DFT results

LaY3Ag4 (space group P4/mmm) by r2SCAN meta-GGA → λ at the reflectance dip 500 nm, reflectance at the local minimum of the reflection spectrum 36 %
Sr8SbP4 (space group C2/m) by r2SCAN+rVV10 → spin contribution to the total magnetic moment with SOC 0.95 μB per formula unit